Computed values

Zr3PdAu2Zn3 (space group P-62m) was studied in HSE06 hybrid DFT (remark: doubtful: it includes the strain energy of another functional's geometry), where its enthalpy of formation equals -0.53 eV per atom.
Sc3Ru2Al (space group P4/mmm) was studied in OFR2 (remark: doubtful: it includes the strain energy of another functional's geometry), where its enthalpy of formation equals -0.58 eV per atom.
YLuO3 (space group R3c) was studied in SevenNet-0+D3(BJ) (machine-learned potential), where its enthalpy of formation equals -3.71 eV per atom.
Sr2SnRuO6 (space group C2/m) was studied in r2SCAN meta-GGA, where its enthalpy of formation equals -2.25 eV per atom.
CdPb3SSeTe2 (space group Fmmm) was studied in DFT-LDA (remark: doubtful: it includes the strain energy of another functional's geometry), where its enthalpy of formation equals -0.40 eV per atom.
Pd8ZnIn2 (space group C2/m) was studied in HSE06 hybrid DFT (remark: doubtful: it includes the strain energy of another functional's geometry), where its enthalpy of formation equals -0.57 eV per atom.
Ti4H3F5 (space group P-43m) was studied in SevenNet-0 (machine-learned potential), where its enthalpy of formation equals -1.71 eV per atom.
CaMgSe2 (space group Amm2) was studied in DFT (PBEsol), where its enthalpy of formation equals -1.53 eV per atom.
Within BLYP, Ge5SSe3Te (space group R3m) (remark: doubtful: it includes the strain energy of another functional's geometry) is found to have an enthalpy of formation of -0.14 eV per atom.
Within DFT-LDA, HfGaAl (space group P4/nmm) is found to have an enthalpy of formation of -0.44 eV per atom.
Within DFT (PBEsol), ScPdCuNi3 (space group R3m) is found to have an enthalpy of formation of -0.38 eV per atom.
Within HSE06 hybrid DFT, MnIrCl6 (space group C2) (remark: doubtful: it includes the strain energy of another functional's geometry) is found to have an enthalpy of formation of -0.90 eV per atom.